Simulation summary

| crystal | system | functional | remark | result |
|---|---|---|---|---|
| GaN:Be,Si (4.17 and 4.17 cat%, respectively), layered hexagonal structure with the layers fixed flat | stress-free, one quasi-random Ga44Be2Si2N48 cell | DFT (r2SCAN) | not checked against measurements | ΔE relative to wurtzite 488.6 meV per formula unit |
| amorphous Ga2O3 | O atom (bonded to 3 Ga at 1.87 to 1.88 Å), defect-free, quenched sample 5 | r²SCAN with semicore states | such values missed their lab check; a learned potential made the glass | electric quadrupole coupling constant C_Q of the O-17 nucleus 4.76 MHz |